crystal & system & theory & remark & E_vac − E_CBM [eV] \\
\hline
BiIO & two-dimensional crystal & r2SCAN meta-GGA & - & 4.71 \\
Ga4TeSeS2 & sheet, +1.5% uniaxial strain along a shortest lattice vector, other dimensions held & MS2 & doubtful & 3.99 \\
tin mercury selenide (SnHgSe2) & two-dimensional crystal & r2SCAN meta-GGA & doubtful & 4.42 \\
lead iodide (PbI2) & two-dimensional crystal, +1% in-plane biaxial strain & rSCAN & - & 3.95 \\
Bi2Ge2Se5 & two-dimensional crystal, -0.5% in-plane biaxial strain & DFT (PBEsol) & - & 4.80 \\
Ge2SeTe & sheet & sX-LDA & doubtful & 3.59 \\
platinum oxide (PtO2) & two-dimensional crystal, lattice fixed to that of SnO2 & DFT-LDA & - & 5.66 \\
titanium chloride (TiCl3) & two-dimensional crystal, uniaxial ε = +2% along the shortest lattice translation & DFT (PBEsol) & doubtful & 4.91 \\
cadmium tin oxide (CdSn5O6) & two-dimensional crystal, +1.6% in-plane biaxial strain & r2SCAN meta-GGA & doubtful & 3.11 \\
CoI2 & sheet, on the lattice of CdI2 & r2SCAN meta-GGA & - & 5.11 \\
Al2Br3P3Si2 & two-dimensional crystal & WC & doubtful & 3.71 \\
SnMoS4 & sheet & HSE06 hybrid DFT & - & 5.84 \\
ordered WS1.5Te0.5 & two-dimensional crystal & HSE06 hybrid DFT & doubtful & 4.07 \\
tin sulfide (SnS2) & two-dimensional crystal, +1.2% in-plane biaxial strain & DFT (PBEsol) & - & 5.27 \\
Sn4Se3Te & sheet, +1.5% biaxial strain in its plane & SCAN+rVV10 & - & 3.41 \\
ordered Sb2S1.5Se1.5 & two-dimensional crystal, +2% in-plane biaxial strain & r2SCAN meta-GGA & doubtful & 4.58 \\
ordered W0.5Mo0.5S1.5Te0.5 & two-dimensional crystal, +3.2% in-plane biaxial strain & WC & doubtful & 4.93 \\
Br3Ga2P3Si2 & two-dimensional crystal & N12-SX & doubtful & 3.39 \\
MoSeTe & two-dimensional crystal & rSCAN & doubtful & 3.70 \\
NpO5Se & two-dimensional crystal & PBEsol+U+D3(BJ) & - & 4.72 \\
ScSbSe3 & sheet, +0.8% biaxial strain in its plane & DFT-LDA & doubtful & 5.45 \\
cadmium bromide (CdBr2) & two-dimensional crystal & r2SCAN meta-GGA & - & 3.69 \\
zirconium sulfide (ZrS2) & two-dimensional crystal, lattice fixed to that of SnS2 & r2SCAN meta-GGA & - & 5.26 \\
GeSb2Te4 & sheet, +2% uniaxial strain along a shortest lattice vector, other dimensions held & DFT-LDA & doubtful & 5.10 \\
CdF2 & sheet & HSE06@PBE & - & 4.47 \\
HfZrTi2Se8 & sheet & r2SCAN meta-GGA & - & 5.40 \\
TlF & sheet & r2SCAN meta-GGA & - & 2.03 \\
VCl3 & sheet & HSE06 hybrid DFT & doubtful: this k-mesh is coarse for a metal & 5.22 \\
ordered ZrS1.5Se0.5 & two-dimensional crystal & r²SCAN-L & - & 5.17 \\
titanium tin selenide (TiSn2Se6) & two-dimensional crystal & BLYP & - & 5.45 \\
ordered SnSe0.5Te0.5 & two-dimensional crystal & HSE06 hybrid DFT & - & 3.48 \\
Pt3S2Se2Te2 & two-dimensional crystal, +1% in-plane biaxial strain & PBE0@PBE & - & 3.96 \\